NaTlNpCl6 (P-31c)
functional: r2SCAN+rVV10
saturation magnetic polarisation Js: 0.12 T

BaMnWO6 (No. 149)
functional: r2SCAN+U
saturation magnetic polarisation Js: 0.27 T

Sr2Ca6Ni (No. 225)
functional: r²SCAN
saturation magnetic polarisation Js: 0.037 T
spin polarization at the Fermi level: -2 %

LuCu6O8Br (No. 225)
functional: r²SCAN
saturation magnetic polarisation Js: 0.12 T
spin polarization at the Fermi level: 95 %

Cr2O2(PO4)(P2O7) (No. 14)
functional: r2SCAN+U
saturation magnetic polarisation Js: 0.052 T
spin polarization at the Fermi level: 100 %

La4Mg3Ag (No. 123)
functional: r²SCAN
saturation magnetic polarisation Js: 0.002 T
spin polarization at the Fermi level: 1 %

Zr3CrCo8 (No. 160)
functional: r²SCAN
saturation magnetic polarisation Js: 0.96 T
spin polarization at the Fermi level: -49 %

Mo2OF8 (No. 12)
functional: r2SCAN+U+rVV10
saturation magnetic polarisation Js: 0.14 T

RhPd5 (No. 65)
functional: r²SCAN
saturation magnetic polarisation Js: 0.45 T
spin polarization at the Fermi level: -63 %

CePtSn (No. 189)
functional: r²SCAN
saturation magnetic polarisation Js: 0.18 T
spin polarization at the Fermi level: 33 %

Sr2Cu2Cl7 (No. 12)
functional: r2SCAN+rVV10
saturation magnetic polarisation Js: 0.037 T

BaNi(SeO4)2 (No. 148)
functional: r2SCAN+U
saturation magnetic polarisation Js: 0.14 T

Ba2PdGa (No. 160)
functional: r2SCAN+rVV10
saturation magnetic polarisation Js: 0.058 T
spin polarization at the Fermi level: -43 %

Ca2MnScO6 (P21/c)
functional: r2SCAN+U
saturation magnetic polarisation Js: 0.20 T
spin polarization at the Fermi level: 100 %

Rb2MnPdBr6 (No. 225)
functional: r2SCAN+U+rVV10
saturation magnetic polarisation Js: 0.12 T

Ba4Pd (No. 10)
functional: r2SCAN+rVV10
saturation magnetic polarisation Js: 0.014 T
spin polarization at the Fermi level: -8 %

NiOCl (No. 59)
functional: r2SCAN+U+rVV10
saturation magnetic polarisation Js: 0.26 T
spin polarization at the Fermi level: 100 %

CrFe4Rh (No. 216)
functional: r²SCAN
saturation magnetic polarisation Js: 1.17 T
spin polarization at the Fermi level: -42 %

ZrVPd6 (No. 123)
functional: r²SCAN
saturation magnetic polarisation Js: 0.16 T
spin polarization at the Fermi level: 57 %

C16H26Cl2CoN2O2 (No. 2)
functional: r2SCAN+rVV10
saturation magnetic polarisation Js: 0.080 T

K3Sr3OsO8 (No. 166)
functional: r²SCAN
saturation magnetic polarisation Js: 0.043 T
spin polarization at the Fermi level: 100 %

Zr2WB6 (P6/mmm)
functional: r²SCAN
saturation magnetic polarisation Js: 0.064 T
spin polarization at the Fermi level: -7 %

Ni2RhCuN (No. 123)
functional: r²SCAN
saturation magnetic polarisation Js: 0.076 T
spin polarization at the Fermi level: -1 %

Sc4BiSbN (Cmcm)
functional: r²SCAN
saturation magnetic polarisation Js: 0.13 T
spin polarization at the Fermi level: -36 %